{"formula": "Pd3TeS2", "sg": "R32", "xc": "DFT (PBEsol)", "formation energy [eV per atom]": -0.3}